Computed values

- Ga₃PtSc₄ (Pmm2): DFT-r2SCAN magnetization M 0.00 μ_B/atom
- As₂Cu₄K (R3̄m): rev-vdW-DF2 magnetization M 0.00 μ_B/atom